formula; space group; system; method; remark; result
AlInGaBAs4; Pm, No. 6; at 6 gigapascals; PET-OMat-S (machine-learned potential); without LO-TO splitting; maximum zone-center phonon frequency (no LO-TO splitting) 594 cm⁻¹
CsLi2AsBr6; R-3, No. 148; -; r2SCAN+D3(BJ); doubtful; directional harmonic mean hole mass ⟨1/mh*⟩⁻¹ 2.454 m₀
VTa4NbC6; P3m1; -; HSE12s; -; electronic DOS in a window of about ±0.4 eV centered on the Fermi energy 0.292 states/eV per atom
Pt6ZnSb; Fm-3m; -; r²SCAN; -; electronic DOS in a window of about ±0.2 eV centered on the Fermi energy 0.596 states/eV per atom